When a single W adatom on W(110) under 3% of biaxial compression is calculated with r²SCAN+rVV10, the shortest adatom–W bond length at the saddle point of the hop with the lowest activation energy is 2.39 Å, the adatom height at the transition state of the easiest hop, relative to the clean surface's outermost atom is 1.91 Å, the Bader charge at the saddle point of the lowest-barrier hop is -0.12 e and the adatom local spin magnetic moment, magnitude, by Hirshfeld analysis at the saddle of the minimum-barrier hop is 0.00 μ_B.